Q: What does r2SCAN meta-GGA give for Ca₂Cu₄AsP₃ (space group P4̄m2)?
A: The ε1 at 633 nm is 4.9 and the ε2 at 633 nm is 4.0.

Task: estimate the r²SCAN+rVV10 result for Rb₃LaPu₂Te₆ (space group C2/m).
Answer: magnetic moment per atom 0.0 μ_B/atom

Q: What does r2SCAN meta-GGA give for LaAlSn₂ (space group P4/mmm)?
A: The density of states at the Fermi level with spin-orbit coupling is 0.42 per eV per atom.

Task: estimate the r2SCAN meta-GGA result for FeCoP (space group P6̄2m).
Answer: magnetic moment per atom 0.7 μ_B/atom